Crystal; Symmetry; Case; Theory; Remark; Result
delafossite PdCoO2; R-3m; -; r2SCAN+rVV10; -; mean density of states in a window of roughly ±0.2 eV centred on E_F 0.118 states/eV per atom
C40 TiSi2; P6222; at 1.5 GPa; WC; -; mean density of states in a window of roughly ±0.2 eV centred on E_F 0.395 states/eV per atom
KCd2Ge2As3; R-3m; -; r2SCAN-L; -; mean density of states in a window of roughly ±0.2 eV centred on E_F 0.262 states/eV per atom
ordered VSi0.5Ge0.5; Pmc21; -; r²SCAN; -; "mean density of states in a window of roughly ±0.2 eV centred on E_F 0.270 states/eV per atom; spin polarization near the Fermi level 4.15 %; maximum atom-resolved spin moment 1.024 μ_B"
AgHgF3; Pm-3m; -; r2SCAN+SOC; -; mean density of states in a window of roughly ±0.2 eV centred on E_F 0.142 states/eV per atom
Ca2Rh3Pt; R-3m; -; PBEsol; -; mean density of states in a window of roughly ±0.2 eV centred on E_F 0.811 states/eV per atom
Cs2SbF6; Fm-3m; -; AM05; doubtful: the average over energy may be far from the value at the Fermi level itself, and can even change the other way; mean density of states in a window of roughly ±0.2 eV centred on E_F 0.516 states/eV per atom
MnRh2Al4; R-3m; -; OFR2; -; "mean density of states in a window of roughly ±0.2 eV centred on E_F 0.316 states/eV per atom; spin polarization near the Fermi level -20.76 %; maximum atom-resolved spin moment 3.127 μ_B"
YCo2Si2; I4/mmm; at a pressure of 5 GPa; PBEsol; -; mean density of states in a window of roughly ±0.2 eV centred on E_F 0.542 states/eV per atom
α-WB; -; +4.5% strain applied along the [100] axis; WC; -; mean density of states in a window of roughly ±0.2 eV centred on E_F 0.315 states/eV per atom
AuCu3Sn4; P-3m1; +0.5% strain applied along the [11-20] axis; r²SCAN; -; "mean density of states in a window of roughly ±0.2 eV centred on E_F 0.312 states/eV per atom; ΔE vs. the undeformed cell 0.047 meV/atom; uniaxial stress (tension positive) 0.266 GPa"
Zr4SiCdC2; P-6m2; -; LDA (VWN); -; mean density of states in a window of roughly ±0.2 eV centred on E_F 0.542 states/eV per atom
LaSb2; Cmmm; using the LaBi2 cell parameters; vdW-DF2; -; mean density of states in a window of roughly ±0.2 eV centred on E_F 0.479 states/eV per atom
Ti2W3Ni; C2; at a pressure of 4 GPa; r²SCAN; -; mean density of states in a window of roughly ±0.2 eV centred on E_F 0.826 states/eV per atom
MnNi6Cu; P4/mmm; -; HSE12; -; "mean density of states in a window of roughly ±0.2 eV centred on E_F 0.395 states/eV per atom; spin polarization near the Fermi level -54.69 %; maximum atom-resolved spin moment 4.066 μ_B"
Ta2Co3Ir; R-3m; -; PBEsol; -; "mean density of states in a window of roughly ±0.2 eV centred on E_F 1.343 states/eV per atom; spin polarization near the Fermi level -20.00 %; maximum atom-resolved spin moment 0.454 μ_B"
BaPt2P; I41/amd; (110) plane strained biaxially by +1.5%; r²SCAN; -; "mean density of states in a window of roughly ±0.2 eV centred on E_F 0.300 states/eV per atom; ΔE vs. the undeformed cell 4.002 meV/atom; average in-plane normal stress (+ tensile, − compressive) 1.643 GPa"
Pd2CuSn; P4/mmm; -; PBEsol; -; "mean density of states in a window of roughly ±0.2 eV centred on E_F 0.390 states/eV per atom; mean carrier speed at the Fermi energy 6.948 10⁵ m/s"
Cr3Co; Pm-3n; +0.8% strain applied along the [001] axis; r²SCAN; -; "mean density of states in a window of roughly ±0.2 eV centred on E_F 0.813 states/eV per atom; spin polarization near the Fermi level 8.49 %; maximum atom-resolved spin moment 1.478 μ_B"
ordered BaMo0.5W0.5O3; Fm-3m; -; r²SCAN; -; "mean density of states in a window of roughly ±0.2 eV centred on E_F 0.153 states/eV per atom; spin polarization near the Fermi level -91.99 %; arithmetic mean of the Voigt and Reuss shear moduli 92.16 GPa; Young's modulus (Voigt–Reuss–Hill average) 235.6 GPa; elastic tensor component C11 329.9 GPa; elastic tensor component C12 100.5 GPa"
Mg2HfAu2Ga2; R-3m; -; PBEsol; -; mean density of states in a window of roughly ±0.2 eV centred on E_F 0.383 states/eV per atom
HfIrNiSi2; Cccm; -; LDA; -; mean density of states in a window of roughly ±0.2 eV centred on E_F 0.415 states/eV per atom
Y2Ga2Ge2N; I4/mmm; -; MN15-L; -; mean density of states in a window of roughly ±0.2 eV centred on E_F 0.368 states/eV per atom
Zr3NO; R-3; shear strain of +2.25% between the [1-100] and [0001] directions; PBEsol; -; "mean density of states in a window of roughly ±0.2 eV centred on E_F 0.490 states/eV per atom; ΔE vs. the undeformed cell 2.482 meV/atom; shearing stress (τ) 2.497 GPa"
Mg3Sn5; Pmmm; on the lattice of In3Sn5; r²SCAN; doubtful; mean density of states in a window of roughly ±0.2 eV centred on E_F 0.421 states/eV per atom
Ge2Ga2S5; P-3m1; (0001) plane strained biaxially by -3.6%; N12-SX; -; mean density of states in a window of roughly ±0.2 eV centred on E_F 0.095 states/eV per atom
CuAl2-type AgIn2; -; -1.5% strain applied along the [001] axis; HISS; -; mean density of states in a window of roughly ±0.2 eV centred on E_F 0.290 states/eV per atom
Ta2Cr3C2N3; P3m1; -; WC; -; mean density of states in a window of roughly ±0.2 eV centred on E_F 0.253 states/eV per atom
CoPt6In; P4/mmm; -; r²SCAN; not the ground state; "mean density of states in a window of roughly ±0.2 eV centred on E_F 0.769 states/eV per atom; spin polarization near the Fermi level 4.58 %; maximum atom-resolved spin moment 2.355 μ_B"
Hf2CrNi; P4/mmm; -; r²SCAN; -; "mean density of states in a window of roughly ±0.2 eV centred on E_F 0.810 states/eV per atom; mean carrier speed at the Fermi energy 3.581 10⁵ m/s; spin polarization near the Fermi level -15.30 %; arithmetic mean of the Voigt and Reuss shear moduli 61.10 GPa; Young's modulus (Voigt–Reuss–Hill average) 159.5 GPa; elastic tensor component C11 237.0 GPa"
W3B4; Immm; -; WC; -; mean density of states in a window of roughly ±0.2 eV centred on E_F 0.378 states/eV per atom
WAl8; I4/mmm; -; PBEsol; -; mean density of states in a window of roughly ±0.2 eV centred on E_F 0.491 states/eV per atom